DFT results

An O atom (bonded to 1 Ga and 2 Zn; 2.72 Å from the defect) at interstitial H (charge -1; as H on metal; nearest metals Zn at 1.7 Å, Zn at 1.7 Å, In at 2.6 Å, Ga at 3.3 Å and Zn at 3.3 Å) in amorphous InGaZnO4 was studied in LAK on r2SCAN geometries (remark: such values missed their lab check; a learned potential made the glass; usually not the lowest form at this charge), where its C_Q(¹⁷O) equals 4.70 MHz.
An O atom (bonded to 2 In and 1 Ga at 1.87 to 2.23 Å) in In-Ga-Zn oxide (amorphous, 5:1:6 metal atomic ratio) (non-defective cell, melt-quench realization 4) was studied in HSE06 on r2SCAN geometries (remark: such values missed their lab check; a learned potential made the glass), where its C_Q(¹⁷O) equals 5.34 MHz.
An O atom (neighbours Ga at 1.93 Å (which has 5 O), In at 2.18 Å (6 O), In at 2.19 Å (7 O), In at 2.36 Å (6 O); 2.48 Å from the defect) at interstitial H (charge -1; as H on metal; nearest metals Ga at 1.7 Å, In at 2.0 Å, Ga at 2.7 Å, In at 3.3 Å and In at 3.3 Å) in a-In-Ga-O (cation ratio In:Ga = 1:1) was studied in HSE06 on r2SCAN geometries (remark: such values missed their lab check; a learned potential made the glass; usually not the lowest form at this charge; the sign means little, as η is near 1), where its C_Q(¹⁷O) equals -1.73 MHz and its EFG asymmetry parameter η equals 0.83.
Within r2SCAN meta-GGA, an O atom (bonded to 2 Ga and 1 Zn; 3.61 Å from the defect) at an O vacancy (charge +2; the missing O was bonded to 4 Zn; nearest metals Zn at 2.2 Å, Zn at 2.6 Å, Zn at 3.0 Å, Ga at 3.1 Å and Zn at 3.2 Å) in a-Ga-Zn-O (cation ratio Ga:Zn = 1:2) (remark: such values missed their lab check; a learned potential made the glass) is found to have a C_Q(¹⁷O) of 5.71 MHz and an EFG asymmetry parameter η of 0.72.
An O atom (bonded to 1 Ga and 2 Zn; 2.70 Å from the defect) at interstitial H (charge -1; as H on metal; nearest metals Zn at 1.6 Å, Zn at 1.7 Å, Zn at 2.4 Å, Zn at 2.8 Å and Ga at 3.5 Å) in a-Ga-Zn-O (cation ratio Ga:Zn = 2:1) was studied in HSE06 on r2SCAN geometries (remark: such values missed their lab check; a learned potential made the glass; usually not the lowest form at this charge; includes a lasting rearrangement of the glass; the sign means little, as η is near 1), where its C_Q(¹⁷O) equals -3.65 MHz.
An O atom (bonded to 2 In, 1 Ga and 1 Zn; 3.19 Å from the defect) at interstitial H (charge -1; as a hydroxyl; nearest metals Zn at 2.4 Å, Zn at 2.5 Å, In at 2.6 Å, In at 2.6 Å and In at 2.7 Å) in In-Ga-Zn oxide (amorphous, 2:1:3 metal atomic ratio) was studied in r2SCAN meta-GGA (remark: such values missed their lab check; a learned potential made the glass; metals trap two of the electrons, and in HSE06 such forms are almost never as stable as charge +1; includes a lasting rearrangement of the glass), where its C_Q(¹⁷O) equals 2.49 MHz and its EFG asymmetry parameter η equals 0.38.
Within LAK on r2SCAN geometries, an O atom (bonded to 2 Ga and 1 Zn; 2.87 Å from the defect) at an O vacancy (charge 0; the missing O was bonded to 1 Ga and 3 Zn; nearest metals Zn at 1.4 Å, Ga at 1.6 Å, Zn at 2.0 Å, Zn at 2.0 Å and Ga at 3.1 Å) in In-Ga-Zn oxide (amorphous, 1:3:2 metal atomic ratio) (remark: such values missed their lab check; a learned potential made the glass) is found to have a C_Q(¹⁷O) of 3.26 MHz.
An O atom (bonded to 2 In and 2 Ga at 1.87 to 2.48 Å) in In-Ga-Zn oxide (amorphous, 1:2:1 metal atomic ratio) (non-defective cell, melt-quench realization 4) was studied in LAK on r2SCAN geometries (remark: such values missed their lab check; a learned potential made the glass), where its C_Q(¹⁷O) equals 2.84 MHz.
Within HSE06 on r2SCAN geometries, an O atom (bonded to 2 In and 1 Ga; 3.69 Å from the defect) at an O vacancy (charge +2; the missing O was bonded to 1 In and 3 Ga; nearest metals In at 2.0 Å, Ga at 2.2 Å, Ga at 2.4 Å, Ga at 2.8 Å and Ga at 3.3 Å) in a-In-Ga-O (cation ratio In:Ga = 1:5) (remark: such values missed their lab check; a learned potential made the glass; includes a lasting rearrangement of the glass) is found to have a C_Q(¹⁷O) of 4.26 MHz.
An O atom (bonded to 1 In and 3 Zn; 3.25 Å from the defect) at an O vacancy holding one H (charge +1; as H on metal; the missing O was bonded to 1 In and 3 Zn; nearest metals Zn at 1.9 Å, Zn at 2.0 Å, Zn at 2.2 Å, In at 2.4 Å and Zn at 3.0 Å) in amorphous In-Zn oxide (In:Zn = 1:1) was studied in LAK on r2SCAN geometries (remark: such values missed their lab check; a learned potential made the glass), where its C_Q(¹⁷O) equals -2.07 MHz.
An O atom (bonded to 2 In and 1 Zn; to 2 In and 2 Zn without the defect; 1.64 Å from the defect) at interstitial H (charge +1; as a hydroxyl; nearest metals Zn at 2.4 Å, In at 2.7 Å, In at 2.9 Å, In at 2.9 Å and In at 2.9 Å) in In-Ga-Zn oxide (amorphous, 5:1:3 metal atomic ratio) was studied in r2SCAN meta-GGA (remark: such values missed their lab check; a learned potential made the glass; includes a lasting rearrangement of the glass), where its C_Q(¹⁷O) equals 3.35 MHz and its EFG asymmetry parameter η equals 0.39.
Within HSE06 on r2SCAN geometries, an O atom (bonded to 3 Ga; 2.86 Å from the defect) at interstitial H (charge +1; as a hydroxyl; nearest metals Ga at 2.5 Å, Ga at 2.5 Å, Ga at 2.7 Å, Ga at 3.3 Å and Ga at 3.5 Å) in a-In-Ga-O (cation ratio In:Ga = 1:2) (remark: such values missed their lab check; a learned potential made the glass) is found to have a C_Q(¹⁷O) of 5.35 MHz.
Within LAK on r2SCAN geometries, an O atom (bonded to 4 In; 3.50 Å from the defect) at interstitial H (charge -1; as a hydroxyl; nearest metals In at 2.6 Å, In at 2.7 Å, In at 3.0 Å, In at 3.1 Å and In at 3.2 Å) in non-crystalline In₂O₃ (remark: such values missed their lab check; a learned potential made the glass; it may ionize in a larger cell; metals trap two of the electrons, and in HSE06 such forms are almost never as stable as charge +1; includes a lasting rearrangement of the glass) is found to have a C_Q(¹⁷O) of 1.29 MHz.
Within HSE06 on r2SCAN geometries, an O atom (bonded to 4 In; 2.54 Å from the defect) at interstitial H (charge -1; as H on metal; nearest metals Zn at 1.7 Å, In at 2.0 Å, Ga at 2.5 Å, Zn at 3.0 Å and In at 3.1 Å) in In-Ga-Zn oxide (amorphous, 4:2:3 metal atomic ratio) (remark: such values missed their lab check; a learned potential made the glass; usually not the lowest form at this charge; includes a lasting rearrangement of the glass) is found to have a C_Q(¹⁷O) of 2.08 MHz.
An O atom (bonded to 4 In; 3.34 Å from the defect) at an O vacancy holding one H (charge -1; as H on metal; the missing O was bonded to 3 In and 1 Zn; nearest metals Zn at 1.7 Å, In at 2.1 Å, In at 2.4 Å, In at 2.5 Å and In at 3.5 Å) in amorphous In-Ga-Zn oxide (In:Ga:Zn = 3:1:2) was studied in LAK on r2SCAN geometries (remark: such values missed their lab check; a learned potential made the glass; it may ionize in a larger cell; metals trap two of the electrons, and in HSE06 such forms are almost never as stable as charge +1), where its C_Q(¹⁷O) equals -1.58 MHz.
Within r2SCAN meta-GGA, an O atom (bonded to 3 In and 1 Ga at 1.90 to 2.32 Å) in a-In-Ga-O (cation ratio In:Ga = 3:1) (non-defective cell, melt-quench realization 3) (remark: such values missed their lab check; a learned potential made the glass) is found to have a C_Q(¹⁷O) of -2.16 MHz and an EFG asymmetry parameter η of 0.71.
Within HSE06 on r2SCAN geometries, an O atom (bonded to 3 In; 3.09 Å from the defect) at an O vacancy (charge 0; the missing O was bonded to 3 In and 1 Zn; nearest metals Zn at 1.7 Å, In at 2.1 Å, In at 2.1 Å, In at 2.6 Å and In at 3.5 Å) in In-Ga-Zn oxide (amorphous, 2:1:1 metal atomic ratio) (remark: such values missed their lab check; a learned potential made the glass) is found to have a C_Q(¹⁷O) of 4.98 MHz.
Within HSE06 on r2SCAN geometries, an O atom (bonded to 2 In, 1 Ga and 1 Zn; to 2 In and 1 Ga without the defect; 3.85 Å from the defect) at interstitial H (charge +1; as a hydroxyl; nearest metals Zn at 2.3 Å, Ga at 2.4 Å, Ga at 2.7 Å, Zn at 2.9 Å and Zn at 3.1 Å) in In-Ga-Zn oxide (amorphous, 1:1:2 metal atomic ratio) (remark: such values missed their lab check; a learned potential made the glass; includes a lasting rearrangement of the glass) is found to have a C_Q(¹⁷O) of 2.56 MHz.
Within HSE06 on r2SCAN geometries, an O atom (bonded to 2 Ga and 1 Zn; 3.21 Å from the defect) at an O vacancy (charge 0; the missing O was bonded to 1 In, 1 Ga and 2 Zn; nearest metals Zn at 1.6 Å, Ga at 1.8 Å, Zn at 1.8 Å, In at 2.9 Å and Zn at 3.4 Å) in In-Ga-Zn oxide (amorphous, 2:1:2 metal atomic ratio) (remark: such values missed their lab check; a learned potential made the glass) is found to have a C_Q(¹⁷O) of 5.83 MHz.
An O atom (bonded to 2 Ga and 1 Zn; 2.58 Å from the defect) at an O vacancy holding one H (charge +1; as H on metal; the missing O was bonded to 2 In and 1 Ga; nearest metals Ga at 1.6 Å, In at 2.2 Å, In at 2.6 Å, In at 3.2 Å and In at 3.6 Å) in In-Ga-Zn oxide (amorphous, 3:1:1 metal atomic ratio) was studied in HSE06 on r2SCAN geometries (remark: such values missed their lab check; a learned potential made the glass), where its C_Q(¹⁷O) equals -4.44 MHz.
An O atom (bonded to 1 Ga and 2 Zn; 3.20 Å from the defect) at interstitial H (charge -1; as H on metal; nearest metals Ga at 1.6 Å, Zn at 2.1 Å, In at 2.7 Å, Zn at 3.2 Å and Ga at 3.3 Å) in In-Ga-Zn oxide (amorphous, 1:3:6 metal atomic ratio) was studied in LAK on r2SCAN geometries (remark: such values missed their lab check; a learned potential made the glass; usually not the lowest form at this charge; includes a lasting rearrangement of the glass), where its C_Q(¹⁷O) equals 4.31 MHz.
Within LAK on r2SCAN geometries, an O atom (bonded to 3 In and 1 Ga at 1.97 to 2.33 Å) in In-Ga-Zn oxide (amorphous, 2:2:1 metal atomic ratio) (non-defective cell, melt-quench realization 6) (remark: such values missed their lab check; a learned potential made the glass) is found to have a C_Q(¹⁷O) of -2.18 MHz.
An O atom (bonded to 3 In and 1 Zn; 2.57 Å from the defect) at an O vacancy holding one H (charge +1; as H on metal; the missing O was bonded to 3 In and 1 Zn; nearest metals Zn at 1.9 Å, In at 2.1 Å, In at 2.2 Å, In at 2.4 Å and In at 3.6 Å) in In-Ga-Zn oxide (amorphous, 4:1:1 metal atomic ratio) was studied in r2SCAN meta-GGA (remark: such values missed their lab check; a learned potential made the glass), where its C_Q(¹⁷O) equals 4.48 MHz and its EFG asymmetry parameter η equals 0.43.
Within LAK on r2SCAN geometries, an O atom (bonded to 3 Zn; 3.87 Å from the defect) at an O vacancy holding two H (charge 0; as two H on metals; the missing O was bonded to 2 Ga and 1 Zn; nearest metals Ga at 1.8 Å, Zn at 1.9 Å, Ga at 2.2 Å, Zn at 3.2 Å and Ga at 3.2 Å) in amorphous Ga-Zn oxide (Ga:Zn = 1:1) (remark: such values missed their lab check; a learned potential made the glass) is found to have a C_Q(¹⁷O) of 4.33 MHz.